Within LAK on r2SCAN geometries, an O atom (neighbours Zn at 2.02 Å (which has 4 O), In at 2.04 Å (4 O), Zn at 2.13 Å (4 O), In at 2.23 Å (6 O); 2.51 Å from the defect) at an O vacancy (charge +2; the missing O was bonded to 2 In and 2 Zn; nearest metals In at 2.1 Å, Zn at 2.2 Å, In at 2.6 Å, Zn at 2.8 Å and In at 3.4 Å) in amorphous In-Ga-Zn-O (In:Ga:Zn = 5:1:3) (remark: such values missed their lab check; a learned potential made the glass) is found to have a ¹⁷O NMR quadrupolar coupling parameter C_Q of 3.37 MHz and an electric field gradient asymmetry parameter of 0.39. The bound H–vacancy pair, with the vacancy on the Ti site, in TiTaN2 (I41/amd) (H in a 1N shell, host N pushed off the lattice, vacancy formation included, H2 gas and pure Ti as reservoirs) was studied in RPBE on rescaled r2SCAN geometries (remark: not checked against measurements; the real crystal is probably full of vacancies, unlike this ideal one), where its solution energy without ZPE correction equals 2.16 eV and its solution energy with zero-point vibrational energy (ZPVE) evaluated at the r2SCAN level equals 2.37 eV.